Computed values

ZrNi2Si2 (space group I4/mmm), -2.25% biaxial strain in the (110) plane
functional: GAM
lowest Γ-point phonon frequency excluding acoustic modes (imaginary reported as negative): 226.8 1/cm